Calculated properties

compound & symmetry & functional & result \\
\hline
BiPdSbO$_{6}$ & #163 & r2SCAN shifted to the HSE06 gap & real part of the refractive index at 589 nm with the electric field perpendicular to c 2.81; refractive index along the c axis at 589 nm 2.73 \\
Rb$_{2}$LiTiCl$_{6}$ & #12 & r2SCAN+U+rVV10 shifted to the HSE06 gap & principal refractive index at 589 nm (18° from a) 1.76; index of refraction along b at a wavelength of 589 nm 1.77; refractive index (589 nm, 18° from c) 1.79 \\
LaGaSe3 & C2/m & r2SCAN+rVV10 shifted to the HSE06 gap & refractive index (589 nm, 26° from c) 2.91; index of refraction along b at a wavelength of 589 nm 3.04; principal refractive index at 589 nm (26° from a) 3.10 \\
KBC3F5 & P21/c & r2SCAN shifted to the HSE06 gap & principal refractive index at 589 nm (22° from a) 1.43; index of refraction along b at a wavelength of 589 nm 1.64; refractive index (589 nm, 50° from c) 1.66 \\
Rb3AgTe2 & R-3c & r2SCAN+rVV10 shifted to the HSE06 gap & real part of the refractive index at 589 nm with the electric field perpendicular to c 2.00; refractive index along the c axis at 589 nm 2.35 \\
K3NaZn2F8 & P-3m1 & r2SCAN shifted to the HSE06 gap & real part of the refractive index at 589 nm with the electric field perpendicular to c 1.39; refractive index along the c axis at 589 nm 1.41 \\
Sr2GaTaO6 & I4/m & r2SCAN shifted to the HSE06 gap & real part of the refractive index at 589 nm with the electric field perpendicular to c 2.02; refractive index along the c axis at 589 nm 2.03 \\
Rb$_{3}$K$_{2}$NpS$_{6}$ & #12 & r2SCAN+rVV10 shifted to the HSE06 gap & index of refraction along b at a wavelength of 589 nm 2.59; principal refractive index at 589 nm (17° from a) 2.59; refractive index (589 nm, 36° from c) 2.64 \\
MnThSe$_{3}$ & #63 & r2SCAN shifted to the HSE06 gap & index of refraction for a-polarized light (589 nm) 3.34; index of refraction along b at a wavelength of 589 nm 3.32; refractive index along the c axis at 589 nm 3.30 \\
C9H14N2O2S & P-1 & r2SCAN+rVV10 shifted to the HSE06 gap & 589 nm refractive index along an indicatrix axis inclined at 24° to b 1.58; refractive index (589 nm, 47° from c) 1.78; principal refractive index at 589 nm (26° from a) 2.08 \\
Cd$_{2}$SnS$_{4}$ & #82 & r2SCAN+rVV10 shifted to the HSE06 gap & real part of the refractive index at 589 nm with the electric field perpendicular to c 2.55; refractive index along the c axis at 589 nm 2.56 \\
SrIr$_{2}$O$_{6}$ & #162 & r2SCAN shifted to the HSE06 gap & real part of the refractive index at 589 nm with the electric field perpendicular to c 2.90; refractive index along the c axis at 589 nm 1.85 \\
C$_{18}$H$_{15}$BrF$_{3}$NO & #1 & r2SCAN+rVV10 shifted to the HSE06 gap & index of refraction along b at a wavelength of 589 nm 1.63; principal refractive index at 589 nm (10° from a) 1.75; refractive index (589 nm, 25° from c) 1.94 \\
BaSm$_{2}$Se$_{4}$ & #62 & r2SCAN+rVV10 shifted to the HSE06 gap & index of refraction for a-polarized light (589 nm) 2.66; index of refraction along b at a wavelength of 589 nm 2.75; refractive index along the c axis at 589 nm 2.73 \\
Rb$_{3}$NaCu$_{2}$Cl$_{8}$ & #12 & r2SCAN+rVV10 shifted to the HSE06 gap & principal refractive index at 589 nm (47° from a) 1.71; refractive index (589 nm, 42° from c) 1.81; index of refraction along b at a wavelength of 589 nm 1.97 \\
ReP$_{2}$O$_{7}$ & #4 & r2SCAN shifted to the HSE06 gap & refractive index at 589 nm nearly normal to the ab plane 1.73; index of refraction along b at a wavelength of 589 nm 1.77; principal refractive index at 589 nm (9° from a) 1.79 \\
K$_{3}$Sc$_{3}$NpS$_{8}$ & #166 & r2SCAN+rVV10 shifted to the HSE06 gap & real part of the refractive index at 589 nm with the electric field perpendicular to c 2.29; refractive index along the c axis at 589 nm 2.09 \\
Ba$_{4}$SnTe$_{5}$ & #139 & r2SCAN+rVV10 shifted to the HSE06 gap & real part of the refractive index at 589 nm with the electric field perpendicular to c 2.35; refractive index along the c axis at 589 nm 3.02 \\
RbLu$_{2}$CuSeS$_{3}$ & #63 & r2SCAN shifted to the HSE06 gap & index of refraction for a-polarized light (589 nm) 2.57; index of refraction along b at a wavelength of 589 nm 2.48; refractive index along the c axis at 589 nm 2.66 \\
Ac$_{2}$CuSnO$_{6}$ & #12 & r2SCAN shifted to the HSE06 gap & principal refractive index at 589 nm (48° from a) 2.00; 589 nm refractive index along an indicatrix axis inclined at 21° to b 2.08; refractive index (589 nm, 26° from c) 2.09 \\
CsMnSe$_{2}$ & #71 & r2SCAN+rVV10 shifted to the HSE06 gap & index of refraction for a-polarized light (589 nm) 2.00; index of refraction along b at a wavelength of 589 nm 1.52; refractive index along the c axis at 589 nm 2.23 \\
C$_{17}$H$_{15}$N$_{3}$S$_{2}$ & #2 & r2SCAN+rVV10 shifted to the HSE06 gap & refractive index (589 nm, 34° from c) 1.68; principal refractive index at 589 nm (50° from a) 2.05; 589 nm refractive index along an indicatrix axis inclined at 37° to b 2.13 \\
K$_{2}$BeSnCl$_{6}$ & #146 & r2SCAN+rVV10 shifted to the HSE06 gap & real part of the refractive index at 589 nm with the electric field perpendicular to c 1.72; refractive index along the c axis at 589 nm 1.67 \\
BiAlO$_{3}$ & #167 & r2SCAN shifted to the HSE06 gap & real part of the refractive index at 589 nm with the electric field perpendicular to c 2.54; refractive index along the c axis at 589 nm 2.58 \\